{"formula": "gas-phase ion-pair formation e⁻ + SnH3(NHMe) → SnH2(NHMe)⁺ + H⁻ + e⁻", "xc": "ωB97M-V//ωB97X-D3(BJ)", "remark": "not checked against measurements", "minimum energy thermochemically required for the reaction at 0 K [eV]": 9.02}
{"formula": "dissociative electron attachment to gas-phase WO(OH) yielding W(OH)⁻ + O", "xc": "PBE0-D3(BJ)//ωB97X-D3(BJ)", "remark": "not checked against measurements", "minimum energy thermochemically required for the reaction at 0 K [eV]": 6.79}
{"formula": "the gas-phase ion-pair formation e⁻ + GeMe2F2 → GeMeF2⁻ + CH3⁺ + e⁻", "xc": "PBE0-D3(BJ)//ωB97X-D3(BJ)", "remark": "not checked against measurements", "minimum energy thermochemically required for the reaction at 0 K [eV]": 11.02}
{"formula": "the gas-phase dissociative electron attachment e⁻ + Si(nPr)(OMe) → Si(OMe)⁻ + nPr", "xc": "PBE0-D3(BJ)//ωB97X-D3(BJ)", "remark": "not checked against measurements", "minimum energy thermochemically required for the reaction at 0 K [eV]": 2.29}
{"formula": "the gas-phase dissociative ionization e⁻ + Hdmap → CH3CH(CH2)OH⁺ (rearranged) + NMe2 + 2 e⁻", "case": "parent molecule: 1-dimethylamino-2-propanol", "xc": "CCSD(T)//ωB97X-D3(BJ)", "minimum energy thermochemically required for the reaction at 0 K [eV]": 9.32}
{"formula": "gas-phase dissociative ionization e⁻ + CH2tBu → Me2C=CH2⁺ + CH3 + 2 e⁻", "case": "parent molecule: neopentyl radical", "xc": "B2GP-PLYP-D3(BJ)//ωB97X-D3(BJ)", "remark": "not checked against measurements", "minimum energy thermochemically required for the reaction at 0 K [eV]": 9.76}
{"formula": "gas-phase electron-impact dissociative ionization InCl(OH) + e⁻ → Cl⁺ + In(OH) + 2e⁻", "xc": "r2SCAN-D4//ωB97X-D3(BJ)", "remark": "not checked against measurements", "minimum energy thermochemically required for the reaction at 0 K [eV]": 15.24}
{"formula": "the gas-phase dissociative ionization e⁻ + ClCN → CN⁺ + Cl + 2 e⁻", "case": "parent molecule: cyanogen chloride", "xc": "B2GP-PLYP-D3(BJ)//ωB97X-D3(BJ)", "remark": "this method's mean absolute error is over its lab check's limit", "minimum energy thermochemically required for the reaction at 0 K [eV]": 18.49}